DFT results

Calculations on FrBHBr3 [Pnma] with r²SCAN yield a r2SCAN electronic dielectric constant of 2.91.